PBEsol run on In₆Te₂S in C2/m finished: mean distance from the In site to its first shell of neighbours = 3.365 Å
r2SCAN run on In₂AlN₂P in P3m1 (remark: doubtful: the result may have an error that comes from the set-up or the analysis) finished: mean distance from the In site to its first shell of neighbours = 2.250 Å
r2SCAN run on In₄N₂PAs in Cm finished: mean distance from the In site to its first shell of neighbours = 2.307 Å
r2SCAN run on In3Y4Fe2 in P2/m finished: mean distance from the In site to its first shell of neighbours = 3.422 Å
PBEsol run on In₆Ag₃Ni₂Co in Pm finished: mean distance from the In site to its first shell of neighbours = 2.976 Å
r2SCAN run on In₃Au₂Sc₂ in C2/m finished: mean distance from the In site to its first shell of neighbours = 3.017 Å
r2SCAN run on In₂ZnCa₂ in C2/m finished: mean distance from the In site to its first shell of neighbours = 3.190 Å